r2SCAN+rVV10 run on LiBTe2 in I-42d finished: heat of formation = -0.27 eV/atom
r²SCAN run on SrCuBS4 in No. 136 finished: bulk elastic modulus = 37 GPa
r²SCAN run on ScTiH6 in No. 166 finished: largest atom-resolved magnetic moment = 0.69 μ_B, saturation magnetisation μ_0M_s = 0.27 T, unsigned degree of spin polarisation at EF = 71 %, E(lowest non-FM order) − E(FM) = 46 meV per magnetic atom
r2SCAN+rVV10 run on BiInS2 in No. 11, (11-1) face finished: surface energy per unit area = 0.35 J m⁻²
r²SCAN run on ZrAuIn in No. 216, temperature: 300 finished: c-axis phonon thermal conductivity κph at T = 300 K (Boltzmann transport equation, r²SCAN meta-GGA) = 12.73 W m⁻¹ K⁻¹
r²SCAN run on Lu2Sc4SiS5 in C2/m finished: resistivity × mean free path (ρλ) = 15.3 10⁻¹⁶ Ω m², resistivity times electron mean free path along the axis where the product is smallest = 13.7 10⁻¹⁶ Ω m², resistivity times electron mean free path along the axis where the product is largest = 16.9 10⁻¹⁶ Ω m², spin polarization P of the electric current (P < 0 for minority spin) = 0.00 %
r²SCAN run on Sm2RhAg in Fm-3m, (110) surface finished: vacuum work function = 3.08 eV
r²SCAN run on Sr2Bi2ZnTi3O12 in Cm finished: net spin moment = 0.00 μ_B/atom
r2SCAN+rVV10 run on Na2B14P2O5N14H2 in No. 2 finished: crystallographic density Dx = 2.20 g/cm3, energy relative to competing phases = 35 meV/atom, cohesive energy per atom = 6.23 eV/atom
r²SCAN run on Mn5Fe2H12 in No. 146 finished: net spin moment = 0.26 μ_B/atom
r²SCAN run on Ba6Hf5TiO18 in No. 65 finished: heat of formation = -3.61 eV/atom
r²SCAN run on RbHgZnF6 in No. 216 finished: heat of formation = -2.11 eV/atom
Boltzmann equation in r2SCAN run on Al6WO12 in No. 148, temperature: 300 finished: isotropic average of the lattice thermal conductivity at 300 K at the r2SCAN level = 6.6 W m⁻¹ K⁻¹, lattice thermal conductivity along the least conductive direction at 300 K (BTE, r2SCAN) = 6.17 W m⁻¹ K⁻¹, max-to-min anisotropy ratio of the phonon thermal conductivity at 300 K from r²SCAN BTE calculations = 1.19, mean fractional phonon linewidth at T = 300 K from r²SCAN Boltzmann transport calculations = 2.28 %, relative coherence contribution to the lattice thermal conductivity at 300 K (BTE, r2SCAN) = 15.74 %
r²SCAN run on Ru4ZnSi3 in P4/nbm finished: crystallographic density Dx = 9.16 g/cm3, energy relative to competing phases = 0 meV/atom, cohesive energy per atom = 5.63 eV/atom, electronic DOS g(EF) = 0.33 per eV per atom
r²SCAN run on Cs4PrDy2BiSeS7 in No. 156 finished: crystallographic density Dx = 5.14 g/cm3, energy relative to competing phases = 9 meV/atom
r²SCAN run on NbMn2P12 in No. 15 finished: crystallographic density Dx = 4.25 g/cm3, energy relative to competing phases = -8 meV/atom, cohesive energy per atom = 3.96 eV/atom
r2SCAN+rVV10 run on rock-salt LuBi in No. 225 finished: spin polarization P of the electric current (P < 0 for minority spin) = 0.00 %, √⟨v_F²⟩ = 7.45 10⁵ m/s, smallest principal plasma frequency = 2.37 eV, resistivity × mean free path (ρλ) = 66.9 10⁻¹⁶ Ω m², resistivity times electron mean free path along the axis where the product is smallest = 66.9 10⁻¹⁶ Ω m², resistivity times electron mean free path along the axis where the product is largest = 66.9 10⁻¹⁶ Ω m²
r²SCAN run on CsBa4SrTa3Nb3O18 in No. 25 finished: volume = 13.7 Å^3/atom
G0W0@r2SCAN run on Sb5Te4 in P-3m1, start: r²SCAN finished: hot-electron lifetime at 2 eV (G0W0) = 8.4 fs, electron inelastic mean free path λ at 2 eV in the G0W0 approximation = 6.6 nm, inelastic lifetime τ of 2 eV holes in the G0W0 approximation = 13.2 fs, G0W0 hole inelastic mean free path at 2 eV = 10.7 nm, electron inelastic mean free path λ at 5 eV in the G0W0 approximation = 2.2 nm
r2SCAN+U run on Lu3Mn5O14 in R-3m finished: bulk elastic modulus = 212 GPa
HSE run on RhBO3 in No. 167, temperature: 300 finished: lattice thermal conductivity along the c axis at 300 K (BTE, HSE06) = 64.52 W m⁻¹ K⁻¹
PBE0 run on Mg2Ti3O8 in No. 2 finished: volume = 10.4 Å^3/atom
r²SCAN run on KLiTlFeF6 in No. 216 finished: largest atom-resolved magnetic moment = 4.02 μ_B, saturation magnetisation μ_0M_s = 0.00 T, E(lowest non-FM order) − E(FM) = -2 meV per magnetic atom
r²SCAN run on Pt2Si in No. 225, (331) face finished: surface energy per unit area = 1.42 J m⁻²